Relaxed structures from a DFT study of randomly placed Sb atoms on Al sites in CuAl2 (I4/mcm); 2.9 per 100 lattice sites, or 4% of the Al sites

They can include metastable forms, forms that only their symmetry keeps from distorting, and reference structures, such as a clean host or a free molecule. Many lattices were held, and may come from another functional. Learned potentials proposed many of the starting structures, and made any amorphous part.

A periodic cell (134 Al, 70 Cu and 6 Sb atoms), relaxed in PBEsol with the lattice free:
210
Lattice="-12.0483 -6.0298 4.8648 -6.0306 12.0651 -4.8742 -3.0113 -9.0288 -12.141" pbc="T T T"
Cu -9.025 3.057 -15.802
Al -8.032 -0.911 -14.593
Al -9.98 1.005 -14.599
Cu -8.975 -2.97 -13.364
Cu -12.072 0.064 -13.354
Cu -9.012 3.041 -13.363
Al -3.978 -6.974 -12.16
Al -17.109 -3.979 -12.225
Al -5.081 -3.947 -12.159
Al -19.073 -2.041 -12.23
Al -6.973 -2.016 -12.163
Al -16.009 -0.906 -12.203
Al -14.099 -5.05 -12.117
Al -8.048 -5.057 -12.104
Al -13.078 -1.989 -12.093
Al -9.961 -0.895 -12.098
Al -14.095 0.979 -12.139
Al -8.046 0.989 -12.138
Al -11.037 2.037 -12.147
Al -7.02 3.986 -12.079
Al -10.011 5.032 -12.134
Al -11.171 -3.928 -12.037
Cu -9.061 -2.987 -10.958
Cu -9.036 -9.048 -10.916
Cu -18.038 -5.988 -10.941
Cu -12.048 -6.032 -10.914
Cu -6.002 -6.015 -10.935
Cu -15.049 -3.015 -10.934
Cu -12.041 0.021 -10.927
Cu -6.02 0.011 -10.937
Cu -9.043 3.002 -10.924
Al -11.14 -8.132 -9.752
Al -8.048 -6.99 -9.78
Al -3.978 -5.06 -9.769
Al -9.988 -5.04 -9.778
Al -7.021 -3.959 -9.782
Al -5.069 -2.025 -9.787
Al -10.048 -11.062 -9.716
Al -13.043 -10.026 -9.708
Al -6.958 -9.967 -9.716
Al -5.044 -8.068 -9.718
Al -17.072 -8.026 -9.725
Al -14.075 -7.026 -9.716
Al -15.952 -5.127 -9.716
Al -19.143 -4.073 -9.724
Al -13.009 -3.955 -9.702
Sb -17.205 -2.129 -9.707
Al -11.094 -2.028 -9.719
Al -8.074 -0.961 -9.742
Al -14.083 -0.91 -9.694
Al -16.005 0.999 -9.745
Al -9.984 0.952 -9.712
Al -12.982 2.074 -9.718
Al -6.979 2.05 -9.706
Al -11.084 3.981 -9.71
Al -8.09 5.037 -9.705
Cu -12.07 -12.064 -8.498
Cu -9.008 -9.081 -8.504
Cu -15.073 -9.045 -8.504
Cu -6.064 -6.069 -8.505
Cu -18.041 -5.989 -8.504
Cu -12.095 -6.001 -8.503
Cu -15.024 -3.02 -8.481
Cu -9.054 -3.023 -8.512
Cu -18.083 0.049 -8.5
Cu -12.031 0.022 -8.499
Cu -6.018 -0.011 -8.513
Cu -15.043 3.04 -8.514
Cu -9.04 2.998 -8.51
Cu -6.004 5.998 -8.504
Al -17.068 2.062 -7.354
Al -14.122 -11.09 -7.296
Al -11.106 -10.023 -7.274
Al -13.044 -8.103 -7.279
Al -6.906 -8.146 -7.282
Al -16.01 -6.982 -7.293
Sb -9.943 -6.927 -7.283
Al -14.115 -5.063 -7.271
Al -2.07 -5.117 -7.336
Al -8.048 -4.987 -7.281
Al -11.14 -3.896 -7.278
Sb -5.144 -3.887 -7.272
Al -13.024 -2.003 -7.284
Al -7.115 -1.94 -7.288
Al -10.006 -0.961 -7.283
Al -3.924 -0.867 -7.307
Al -8.092 0.941 -7.31
Al -14.063 1.004 -7.298
Al -11.092 2.065 -7.286
Al -5.06 2.055 -7.314
Al -13.003 3.975 -7.273
Al -6.977 3.951 -7.311
Al -10.024 5.047 -7.298
Al -8.13 6.966 -7.256
Al -17.108 -3.981 -7.208
Al -15.954 -0.906 -7.233
Cu -12.08 -12.029 -6.082
Cu -9.001 -9.06 -6.051
Cu -15.076 -9.042 -6.076
Cu -12.088 -5.996 -6.055
Cu -15.058 -3.001 -6.068
Cu -9.047 -3.021 -6.055
Cu -3.012 -2.933 -6.068
Cu -18.037 -0.032 -6.088
Cu -12.037 0.019 -6.071
Cu -6.018 -0.024 -6.084
Cu -15.068 3.019 -6.086
Cu -9.043 3 -6.095
Cu -12.078 6.042 -6.082
Cu -6.036 6.04 -6.1
Cu -9.047 9.058 -6.087
Cu -6.072 -6.077 -6.042
Al -5.039 3.981 -4.962
Al -8.134 5.087 -5
Al -13.021 -10.005 -4.862
Al -14.111 -6.966 -4.877
Al -13 -3.94 -4.864
Al -17.112 -2.067 -4.865
Al -11.086 -2.032 -4.854
Al -14.061 -0.97 -4.852
Al -2.111 -0.855 -4.852
Al -15.939 0.93 -4.862
Al -9.993 0.956 -4.859
Al -4.016 1.013 -4.892
Al -6.994 2.017 -4.948
Sb -18.942 2.148 -4.871
Al -12.996 2.073 -4.866
Al -11.098 3.99 -4.894
Al -14.109 5.079 -4.86
Al -10.07 7.033 -4.928
Al -6.951 8.141 -4.938
Al -14.159 -12.977 -4.848
Al -11.12 -8.106 -4.807
Al -8.065 -6.973 -4.766
Al -16.006 -5.065 -4.846
Al -3.979 -5.114 -4.794
Al -10.007 -5.019 -4.778
Al -7.031 -3.974 -4.761
Al -5.084 -2.009 -4.779
Al -8.08 -0.964 -4.835
Cu -15.02 -9.014 -3.656
Cu -15.059 -2.997 -3.652
Cu -15.065 3.011 -3.657
Cu -9.067 3.011 -3.672
Cu -3.025 3.041 -3.666
Cu -12.067 6.055 -3.656
Cu -5.965 6.06 -3.698
Cu -9.064 9.098 -3.672
Cu -12.046 -6.006 -3.647
Cu -6.025 -6.023 -3.617
Cu -9.056 -2.991 -3.607
Cu -3.05 -2.99 -3.626
Cu -12.046 0.018 -3.644
Cu -6.046 0.024 -3.636
Al -13.001 -8.04 -2.488
Sb -6.863 3.837 -2.455
Al -13.01 3.972 -2.461
Al -3.883 5.126 -2.455
Al -11.169 8.144 -2.45
Al -9.993 -6.975 -2.444
Al -8.101 -5.062 -2.395
Al -14.063 -5.018 -2.444
Al -11.105 -3.959 -2.394
Al -5.095 -3.948 -2.431
Al -13.004 -2.042 -2.432
Al -6.997 -2.039 -2.408
Al -0.967 -2.019 -2.373
Al -10.029 -0.974 -2.413
Al -15.995 -0.941 -2.443
Al -3.971 -0.941 -2.4
Al -8.127 0.902 -2.424
Al -14.091 0.971 -2.434
Al -2.054 0.974 -2.44
Al -4.918 1.915 -2.422
Al -17.075 2.06 -2.381
Al -11.098 2.055 -2.432
Al -10.157 4.959 -2.429
Al -16.034 5.071 -2.431
Sb -8.189 6.94 -2.448
Al -14.128 6.984 -2.441
Cu -12.059 -6.031 -1.217
Cu -15.046 -2.999 -1.234
Cu -9.05 -3.01 -1.188
Cu -12.052 0.005 -1.217
Cu -6.045 0.012 -1.201
Cu -15.04 3.012 -1.229
Cu -9.059 3.005 -1.198
Cu -3.017 3.035 -1.225
Cu -12.064 6.052 -1.222
Al -10.965 -7.958 -0.004
Al -10.007 -5.067 0.007
Al -13.019 -3.969 0.003
Al -7 -3.967 0.011
Al -11.114 -2.063 0.01
Al -5.082 -2.048 -0.006
Al -14.1 -0.951 -0.014
Al -8.093 -0.963 0.01
Al -2.047 -0.941 0.019
Al -9.999 0.946 -0.009
Al -15.992 0.976 -0.012
Al -3.962 0.953 0.015
Al -12.982 2.064 -0.013
Al -17.085 4.008 -0.029
Al -6.985 2.025 0.078
Cu -12.068 -6.037 1.214
Cu -9.055 -3.023 1.223
Cu -12.05 -0.009 1.205
Al -11.119 -3.971 2.411
Al -13.016 -2.052 2.416
Cu -12.068 -6.018 3.644

A periodic cell (134 Al, 70 Cu and 6 Sb atoms), relaxed in PBEsol with the lattice free:
210
Lattice="-2.9802 -3.0541 -12.2365 -2.9953 -15.0283 2.3909 -15.0121 3.0273 2.481" pbc="T T T"
Cu -5.984 -6.089 -11.004
Cu -9.011 -3.064 -10.974
Cu -2.996 -3.069 -11.006
Al -6.947 -10.017 -9.852
Al -6.897 -16.028 -9.774
Al -7.991 -13.04 -9.817
Al -9.874 -11.132 -9.821
Al -5.031 -8.112 -9.799
Al -10.913 -7.956 -9.817
Al -8.04 -6.999 -9.829
Al -9.965 -5.083 -9.769
Al -3.935 -5.116 -9.779
Al -12.97 -4.021 -9.779
Al -6.958 -4.03 -9.755
Al -5.026 -2.112 -9.772
Al -14.075 -1.032 -9.759
Al -11.055 -2.113 -9.728
Cu -8.973 -15.085 -8.593
Cu -11.996 -12.085 -8.568
Cu -5.979 -12.077 -8.619
Cu -15.032 -9.035 -8.558
Cu -9.012 -9.045 -8.619
Cu -5.992 -6.053 -8.572
Cu -17.998 -6.037 -8.557
Cu -12.014 -6.05 -8.561
Cu -2.976 -3.07 -8.578
Cu -14.994 -3.052 -8.54
Cu -8.998 -3.05 -8.54
Al -8.01 -11.047 -7.463
Al -5.03 -10.023 -7.46
Al -11.033 -16.053 -7.366
Al -18.98 -14.105 -7.351
Al -6.894 -14.143 -7.428
Al -9.952 -13.015 -7.426
Sb -15.876 -12.936 -7.36
Al -20.02 -11.061 -7.369
Al -18.974 -8.05 -7.358
Al -6.988 -8.077 -7.441
Al -3.907 -6.978 -7.427
Al -5.019 -4.001 -7.361
Al -12.9 -14.139 -7.338
Al -13.931 -10.98 -7.282
Al -10.991 -10.003 -7.32
Al -17.079 -9.933 -7.343
Al -12.953 -8.046 -7.273
Al -15.958 -6.992 -7.333
Al -9.974 -7.01 -7.345
Al -14.038 -5.075 -7.321
Al -8.056 -5.085 -7.339
Al -17.03 -3.997 -7.335
Al -11.045 -3.998 -7.34
Al -12.962 -2.077 -7.31
Al -6.958 -2.098 -7.323
Al -15.969 -1.017 -7.335
Al -9.981 -1.026 -7.313
Cu -9.005 -15.113 -6.177
Cu -5.933 -12.026 -6.182
Cu -6.009 -5.989 -6.15
Cu -14.985 -15.093 -6.119
Cu -11.98 -12.06 -6.126
Cu -18.026 -12.026 -6.117
Cu -14.996 -9.036 -6.11
Cu -8.967 -9.027 -6.15
Cu -17.993 -6.027 -6.118
Cu -11.998 -6.019 -6.109
Cu -2.972 -3.054 -6.146
Cu -14.994 -3.03 -6.105
Cu -8.998 -3.031 -6.109
Cu -12.001 -0.02 -6.082
Al -6.918 -16.063 -4.978
Al -4.981 -14.119 -4.957
Sb -8.127 -12.929 -4.96
Al -7.002 -10.025 -4.956
Al -17.067 -14.127 -4.857
Al -11.111 -14.137 -4.932
Al -20.013 -13.04 -4.903
Al -3.876 -11.148 -4.947
Al -10.065 -10.946 -4.891
Al -18.94 -9.996 -4.909
Al -12.945 -9.972 -4.866
Al -17.025 -8.073 -4.893
Sb -5.068 -8.116 -4.918
Al -11.027 -8.042 -4.895
Al -14.043 -6.975 -4.881
Al -8.1 -6.927 -4.925
Al -15.951 -5.051 -4.888
Al -9.985 -5.025 -4.89
Al -3.915 -5.041 -4.909
Al -12.947 -3.977 -4.896
Al -6.948 -3.955 -4.915
Al -17.006 -2.053 -4.869
Al -11.036 -2.053 -4.879
Al -4.995 -2.063 -4.925
Al -14.03 -0.991 -4.874
Al -8.06 -0.978 -4.888
Al -15.939 0.927 -4.877
Al -14.006 -13.009 -4.837
Al -15.943 -11.045 -4.833
Cu -9.025 -15.095 -3.719
Cu -17.977 -12.053 -3.689
Cu -11.991 -12.033 -3.676
Cu -5.934 -12.012 -3.703
Cu -2.933 -9.06 -3.693
Cu -14.983 -9.01 -3.661
Cu -8.973 -8.989 -3.697
Cu -17.951 -6.045 -3.687
Cu -12 -6.011 -3.674
Cu -6.01 -5.965 -3.688
Cu -14.97 -3.016 -3.666
Cu -8.988 -3.008 -3.676
Cu -2.959 -3.02 -3.688
Cu -12.005 -0.003 -3.649
Al -4.959 -16.097 -2.574
Al -6.891 -14.172 -2.596
Al -15.93 -12.987 -2.475
Al -10.033 -13.024 -2.476
Al -3.898 -13.002 -2.546
Al -8.01 -10.972 -2.472
Al -16.996 -10.018 -2.451
Al -11.037 -9.977 -2.478
Al -12.953 -8.049 -2.459
Al -15.932 -6.975 -2.451
Al -9.954 -6.962 -2.462
Al -8.04 -5.036 -2.467
Al -1.989 -5.04 -2.475
Al -16.99 -3.956 -2.45
Al -11.044 -3.954 -2.473
Al -5.017 -3.971 -2.473
Al -12.959 -14.079 -2.447
Al -14.024 -11.053 -2.446
Al -5.009 -9.995 -2.415
Al -6.968 -8.041 -2.424
Al -3.897 -6.934 -2.436
Al -14.026 -5.044 -2.446
Al -6.961 -2.058 -2.442
Al -12.951 -2.041 -2.434
Al -4.079 -1.14 -2.437
Al -15.941 -0.979 -2.446
Al -10.001 -1.001 -2.443
Al -14.032 0.944 -2.427
Cu -9.001 -15.067 -1.287
Cu -5.978 -12 -1.277
Cu -2.976 -9.008 -1.264
Cu -5.974 -5.996 -1.268
Cu -17.97 -12.044 -1.25
Cu -12.015 -12.036 -1.225
Cu -14.99 -9.013 -1.225
Cu -9.003 -8.996 -1.237
Cu -11.997 -6.003 -1.243
Cu -14.983 -3.004 -1.22
Cu -8.995 -2.986 -1.236
Cu -2.982 -3.029 -1.225
Cu -12.005 -0.002 -1.203
Cu -6.014 -0.031 -1.182
Al -11.087 -8.063 -0.079
Al -8.016 -6.943 -0.089
Al -9.972 -4.993 -0.082
Sb -5.098 -14.195 -0.033
Al -11.124 -14.125 0
Al -14.056 -12.994 -0.023
Sb -8.19 -12.866 -0.027
Al -15.95 -11.057 -0.017
Al -3.914 -11.04 -0.022
Al -10.12 -10.913 -0.036
Al -12.985 -9.993 0.005
Al -6.89 -9.892 -0.01
Al -17.022 -8.042 0.011
Al -4.988 -8.007 -0.049
Al -14.056 -6.958 -0.041
Al -2.033 -6.964 -0.034
Al -15.949 -5.025 0.01
Al -3.957 -5.049 -0.008
Al -6.961 -3.955 -0.049
Al -0.963 -3.993 -0.005
Al -12.955 -3.941 -0.014
Al -11.038 -2.029 0.004
Al -5.026 -2.044 0.041
Al -14.008 -0.997 0.007
Al -8.059 -0.963 0.014
Al -15.912 0.881 0.04
Al -9.988 0.948 0.039
Al -12.977 2.01 0.037
Al -2.018 -1.045 0.063
Cu -17.959 -12.051 1.19
Cu -12.014 -12.047 1.219
Cu -5.981 -11.976 1.227
Cu -15.003 -9.012 1.21
Cu -8.955 -9.049 1.19
Cu -2.987 -9.005 1.176
Cu -12.045 -5.958 1.185
Cu -6.014 -6.004 1.175
Cu -15.001 -3 1.231
Cu -9.021 -3.001 1.217
Cu -12.02 -0.004 1.248
Al -14.089 -11.091 2.383
Al -17.023 -9.972 2.42
Al -11.032 -10.02 2.395
Al -13.002 -8.013 2.369
Al -15.958 -6.939 2.423
Sb -9.883 -6.867 2.391
Al -14.049 -5.013 2.445
Al -11.101 -3.884 2.447
Al -9.999 -13.006 2.498
Al -8.049 -11.046 2.489
Al -13.004 -2.004 2.47
Al -14.056 0.949 2.488
Al -6.938 -14.129 2.556
Cu -15.049 -8.976 3.643
Cu -17.976 -12.054 3.669
Cu -12.021 -12.069 3.658

A periodic cell (134 Al, 70 Cu and 6 Sb atoms), relaxed in PBEsol with the lattice free:
210
Lattice="12.0983 -6.0362 -0.0044 -3.0005 -8.9975 12.168 -2.9922 -8.9987 -12.1672" pbc="T T T"
Cu -2.965 -8.947 -10.931
Al 7.021 -14.041 -9.68
Al 2.091 -11.007 -9.653
Al -0.857 -9.891 -9.703
Al 4.041 -12.951 -9.645
Cu 3.032 -14.987 -8.517
Cu 0.037 -11.982 -8.507
Cu 6.078 -12.002 -8.474
Cu 3.056 -8.986 -8.491
Cu -2.975 -8.948 -8.485
Al 7.015 -15.921 -7.255
Al -0.941 -14.026 -7.277
Al 5.09 -14.044 -7.276
Al 8.117 -12.976 -7.267
Al 2.094 -12.936 -7.301
Al 4.025 -11.04 -7.27
Al 7.02 -9.968 -7.27
Al 1.002 -9.934 -7.265
Al -0.931 -8.04 -7.28
Al -1.939 -10.993 -7.232
Cu 6.116 -17.982 -6.098
Cu 3.046 -14.996 -6.095
Cu 9.097 -15.03 -6.074
Cu 0.064 -11.992 -6.067
Cu 6.072 -12.021 -6.059
Cu 3.051 -9.005 -6.068
Cu 0.024 -6.007 -6.087
Al 7.114 -20.049 -4.858
Al 8.177 -17.099 -4.885
Al 2.104 -17.04 -4.901
Al 5.093 -15.988 -4.878
Al -0.868 -15.887 -4.879
Al 7.027 -14.086 -4.859
Al 1.035 -14.015 -4.867
Al 4.005 -12.954 -4.875
Al 2.097 -11.054 -4.854
Al 8.125 -11.088 -4.864
Al 0.994 -8.058 -4.878
Al 7.026 -8.09 -4.859
Al -2.032 -6.951 -4.882
Al 4.012 -6.976 -4.865
Al -0.975 -3.985 -4.871
Al -1.986 -12.955 -4.843
Al 5.099 -9.976 -4.846
Al -0.923 -9.943 -4.84
Cu 6.097 -18.061 -3.669
Cu 3.046 -15.022 -3.668
Cu 9.099 -15.032 -3.665
Cu 9.086 -9.05 -3.652
Cu 0.024 -6.016 -3.675
Cu -2.912 -14.997 -3.629
Cu 0.049 -12.003 -3.641
Cu 6.071 -12.032 -3.649
Cu 3.047 -9.013 -3.649
Al 2.115 -18.988 -2.456
Al 4.035 -17.06 -2.463
Al 7.051 -16.029 -2.524
Al 5.077 -14.08 -2.517
Al 8.157 -12.959 -2.495
Al 10.071 -11.085 -2.466
Al -0.937 -8.063 -2.466
Al 2.065 -6.988 -2.453
Al 8.098 -7.021 -2.452
Al 3.99 -5.112 -2.494
Al 0.982 -3.976 -2.467
Al 5.007 -19.953 -2.425
Al -1.945 -17.018 -2.36
Al 1.024 -15.955 -2.422
Al -0.895 -14.05 -2.41
Al 2.083 -12.978 -2.431
Al -3.901 -12.887 -2.415
Al 3.996 -11.07 -2.449
Al -1.984 -11.038 -2.446
Al 0.992 -9.964 -2.436
Al 7.034 -9.979 -2.439
Al 5.098 -8.087 -2.435
Al 11.141 -8.117 -2.431
Sb -5.118 -15.863 -2.349
Cu -2.963 -9.032 -1.25
Cu 0.024 -6.027 -1.266
Cu 3.032 -3 -1.254
Cu 3.083 -21.048 -1.206
Cu 0.076 -18.021 -1.217
Cu 6.109 -18.031 -1.214
Cu -2.931 -14.965 -1.164
Cu 3.07 -15.015 -1.223
Cu 0.037 -12.011 -1.213
Cu 6.037 -11.993 -1.241
Cu 3.035 -9.026 -1.228
Cu 9.089 -9.035 -1.23
Cu 6.081 -6.06 -1.232
Al -2.008 -6.961 -0.056
Al 2.051 -5.068 -0.06
Al -0.934 -3.976 -0.109
Al 1.159 -19.931 0.013
Al 4.043 -18.984 0.036
Al -2.003 -18.897 -0.024
Al 8.176 -17.16 0.004
Al 2.109 -17.062 0.006
Al 4.975 -16.125 0.008
Al -0.901 -15.956 0.038
Sb 6.936 -14.186 -0.043
Al 1.013 -14.057 0.001
Al -1.984 -12.965 0.026
Al 3.938 -12.932 -0.003
Al 8.134 -11.076 -0.028
Al 2.05 -11.035 -0.005
Al -0.929 -9.971 -0.012
Al 5.084 -9.959 -0.023
Al 0.982 -8.056 -0.029
Al 7.027 -8.068 -0.015
Al 3.978 -6.991 -0.024
Al 10.021 -6.984 -0.033
Al 8.156 -5.098 0.036
Sb 5.185 -3.88 0.012
Al 1.018 -2.048 -0.042
Al 5.081 -21.979 0.098
Al 7.066 -20.04 0.099
Al -3.903 -17.052 0.095
Cu 0.055 -18.009 1.232
Cu 6.086 -18.017 1.247
Cu 3.06 -15.015 1.222
Cu 0.034 -12.01 1.219
Cu 6.028 -11.986 1.207
Cu -2.968 -9.055 1.197
Cu 9.046 -9.053 1.189
Cu 3.027 -9.014 1.199
Cu 6.055 -6.05 1.227
Cu 0.02 -5.999 1.167
Cu 3.005 -2.958 1.223
Cu 3.045 -21.013 1.255
Cu -2.978 -14.991 1.254
Al 10.036 -11.16 2.298
Al 1.009 -15.957 2.439
Al -0.92 -14.054 2.449
Al 2.08 -12.981 2.43
Al 8.094 -13.042 2.384
Al -2.033 -11.074 2.414
Al 3.984 -11.053 2.409
Al 0.961 -9.944 2.415
Al 6.963 -9.921 2.359
Sb 11.238 -8.166 2.429
Al -0.96 -8.036 2.374
Al 5.045 -8.034 2.434
Al 2.047 -6.967 2.387
Al 8.072 -6.949 2.435
Al 1.112 -4.076 2.408
Al 5.106 -20.062 2.464
Al 2.101 -18.959 2.486
Al 4.029 -17.066 2.473
Al -1.957 -17.003 2.465
Al 7.033 -16.03 2.497
Al -5.045 -15.909 2.464
Al 5.066 -14.092 2.484
Al -3.957 -12.946 2.484
Al 3.961 -5.074 2.491
Cu 9.07 -15.042 3.621
Cu 0.035 -12.003 3.637
Cu 6.019 -12.046 3.617
Cu 3.013 -8.998 3.624
Cu 9.039 -8.986 3.63
Cu -0.021 -5.955 3.619
Cu 6.077 -18.056 3.681
Cu -2.981 -14.995 3.67
Cu 3.037 -15.024 3.665
Al 6.993 -14.169 4.85
Sb 8.216 -11.169 4.839
Al 2.117 -11.091 4.792
Al -0.98 -9.97 4.782
Al 5.065 -9.963 4.829
Al 0.983 -8.002 4.773
Al -1.915 -7.085 4.831
Al 7.054 -20.092 4.88
Al 2.098 -17.065 4.884
Al 8.131 -17.103 4.883
Al 5.077 -16.026 4.886
Al -0.914 -15.945 4.887
Al 1.016 -14.055 4.864
Al -2.031 -12.951 4.859
Al 4.006 -12.992 4.88
Al 6.986 -8.025 4.854
Al 3.976 -6.934 4.857
Al -0.856 -3.924 4.95
Cu 3.073 -8.979 6.043
Cu 6.079 -18.047 6.099
Cu 3.061 -15.036 6.093
Cu 6.041 -12.056 6.065
Cu 0.017 -12.047 6.053
Cu -2.996 -9.02 6.075
Cu 0.025 -6.021 6.091
Al 7.043 -16.011 7.296
Al -0.925 -14.078 7.273
Al 5.124 -14.106 7.28
Al 8.08 -13.063 7.29
Al 2.13 -12.992 7.289
Al -2.075 -11.105 7.285
Al 4.066 -11.057 7.279
Sb 0.921 -9.878 7.266
Al 6.999 -9.946 7.299
Al -1.051 -7.957 7.298
Cu 3.066 -15.036 8.516
Cu 0.031 -12.065 8.504
Cu 6.109 -12.042 8.5
Cu -3.008 -9.071 8.526
Cu 3.102 -8.971 8.507
Al 6.982 -14.125 9.739
Al 4.08 -13.001 9.658
Al 2.144 -11.061 9.683
Al -0.94 -9.974 9.772
Cu 9.066 -15.08 10.986
